{"compound": "tetragonal Mg₇La", "space_group": "P4/mmm, no. 123", "system": "(001) in-plane biaxial strain of -2%", "method": "LDA", "remark": "doubtful", "N(EF) [states/eV per atom]": 0.545}
{"compound": "tetragonal TiCoCu₂", "space_group": "P4mm, no. 99", "system": "under an applied pressure of 6 GPa", "method": "GGA-PBEsol", "N(EF) [states/eV per atom]": 0.453}
{"compound": "rhombohedral NiAg", "space_group": "R3̄m, no. 166", "system": "(112̄0) in-plane biaxial strain of +2%", "method": "GGA-PBEsol", "N(EF) [states/eV per atom]": 1.053, "Fermi velocity averaged over the Fermi surface [10⁵ m/s]": 3.268}
{"compound": "Mg3Al4", "space_group": "C2/m", "system": "+1% biaxial strain in the (001) plane", "method": "GGA-PBE", "N(EF) [states/eV per atom]": 0.364}
{"compound": "Ti2ZrSe6", "system": "sheet", "method": "GGA-PBEsol", "N(EF) [states/eV per atom]": 0.320}
{"compound": "cubic Sn₃Ge₅", "space_group": "P4̄3m, no. 215", "method": "r²SCAN", "N(EF) [states/eV per atom]": 0.025}
{"compound": "trigonal Ge₂Ga₂Te₅", "space_group": "P3̄m1, no. 164", "system": "under an applied pressure of 1 GPa", "method": "r²SCAN", "N(EF) [states/eV per atom]": 0.351}
{"compound": "B2 MnPd", "space_group": "Pm-3m", "method": "TPSS", "remark": "not the ground state", "N(EF) [states/eV per atom]": 0.525, "spin polarization near the Fermi level [%]": -48.57, "largest local magnetic moment (spin contribution) [μB]": 4.015, "experiment": "MnPd (P4/mmm): ordered moment = 4.4 μB (for Mn, neutron diffraction)"}
{"compound": "SbBP2", "space_group": "R3m", "system": "at 4.5 GPa", "method": "AM05", "N(EF) [states/eV per atom]": 0.242, "Fermi velocity averaged over the Fermi surface [10⁵ m/s]": 13.11}
{"compound": "monoclinic SnGe", "space_group": "C2/m, no. 12", "system": "+2.25% (001) biaxial strain, out-of-plane dimension fixed", "method": "r²SCAN", "N(EF) [states/eV per atom]": 0.484}
{"compound": "Ga2Se3", "space_group": "R-3c", "system": "at 0.5 GPa", "method": "GGA-PBE", "N(EF) [states/eV per atom]": 0.025}
{"compound": "cubic Si₄Ge₃C", "space_group": "P4̄3m, no. 215", "system": "-0.5% uniaxial strain parallel to [111]", "method": "GGA-PBE", "N(EF) [states/eV per atom]": 0.060, "energy relative to the unstrained structure [meV per atom]": 0.272, "σ (uniaxial, tension positive) [GPa]": -0.903}
{"compound": "α-Ti3Au", "space_group": "Pm-3m", "method": "GGA-PBE", "N(EF) [states/eV per atom]": 1.865, "Voigt–Reuss–Hill shear modulus [GPa]": 30.52, "E_VRH [GPa]": 85.11, "second-order elastic constant C11 [GPa]": 165.7, "second-order elastic constant C12 [GPa]": 118.7, "second-order elastic constant C44 [GPa]": 36.36}
{"compound": "trigonal NbSn₂S₃Se₃", "space_group": "P3m1, no. 156", "system": "(0001) in-plane biaxial strain of -1.5%", "method": "LDA", "N(EF) [states/eV per atom]": 0.282}
{"compound": "MgCoNi2C", "space_group": "P4/mmm", "method": "GGA-PBE", "N(EF) [states/eV per atom]": 0.667}
{"compound": "monoclinic Ag₂Sb₂S₃Te₃", "space_group": "Cm, no. 8", "method": "GGA-PBEsol", "N(EF) [states/eV per atom]": 0.188}
{"compound": "orthorhombic Au₄PbSnP₄", "space_group": "Amm2, no. 38", "system": "under an applied pressure of 2 GPa", "method": "r²SCAN", "N(EF) [states/eV per atom]": 0.318}
{"compound": "monoclinic SrZrC₄", "space_group": "C2/m, no. 12", "method": "GGA-PBE", "N(EF) [states/eV per atom]": 0.280}
{"compound": "hexagonal Ga₆BSi₂", "space_group": "P6̄2m, no. 189", "method": "GGA-PBEsol", "remark": "doubtful", "N(EF) [states/eV per atom]": 0.422}
{"compound": "A15 Nb₃Si", "space_group": "Pm3̄n, no. 223", "method": "PW91", "remark": "doubtful", "N(EF) [states/eV per atom]": 1.382}
{"compound": "orthorhombic TiMo", "space_group": "Cmmm, no. 65", "method": "GGA-PBE", "N(EF) [states/eV per atom]": 1.207, "Fermi velocity averaged over the Fermi surface [10⁵ m/s]": 4.364}
{"compound": "orthorhombic MnWCoNi", "space_group": "Fmmm, no. 69", "system": "+1.5% (001) biaxial strain, out-of-plane dimension fixed", "method": "vdW-DF-cx", "N(EF) [states/eV per atom]": 1.344}
{"compound": "monoclinic Au₃Ag₃Sn₂", "space_group": "Pm, no. 6", "method": "GGA-PBE", "N(EF) [states/eV per atom]": 0.306}
{"compound": "hexagonal hafnium nitride", "space_group": "P6₃/mmc, no. 194", "method": "WC", "N(EF) [states/eV per atom]": 0.274}
{"compound": "cubic perovskite SrNbO₃", "space_group": "Pm3̄m, no. 221", "system": "(001) in-plane biaxial strain of +1.2%", "method": "SCAN", "remark": "doubtful: the k-mesh, or the interpolation on it, may be too coarse", "N(EF) [states/eV per atom]": 0.257}
{"compound": "tetragonal ditantalum silicide", "space_group": "I4/mcm, no. 140", "method": "GGA-PBEsol", "N(EF) [states/eV per atom]": 0.512}
{"compound": "monoclinic PtNi₄Zn₅", "space_group": "C2/m, no. 12", "system": "-1.5% uniaxial strain parallel to [100]", "method": "GGA-PBE", "remark": "doubtful", "N(EF) [states/eV per atom]": 0.253}
{"compound": "Zr2HfCN2", "space_group": "I4/mmm", "system": "on the lattice of Ti2HfCN2", "method": "GGA-PBE", "N(EF) [states/eV per atom]": 0.245}
{"compound": "rhombohedral V₂CO", "space_group": "R3̄m, no. 166", "method": "LDA", "N(EF) [states/eV per atom]": 0.498, "Fermi velocity averaged over the Fermi surface [10⁵ m/s]": 4.434}
{"compound": "L11 NiCu", "space_group": "R3̄m, no. 166", "method": "LDA", "N(EF) [states/eV per atom]": 0.774, "Fermi velocity averaged over the Fermi surface [10⁵ m/s]": 3.905}
{"compound": "ErTaC2", "space_group": "R-3m", "method": "r²SCAN", "N(EF) [states/eV per atom]": 1.490, "Fermi velocity averaged over the Fermi surface [10⁵ m/s]": 1.017, "spin polarization near the Fermi level [%]": -90.60, "largest local magnetic moment (spin contribution) [μB]": 2.939}
{"compound": "rhombohedral YHfC₂", "space_group": "R3̄m, no. 166", "method": "r²SCAN+SOC", "N(EF) [states/eV per atom]": 0.502, "Fermi velocity averaged over the Fermi surface [10⁵ m/s]": 5.926}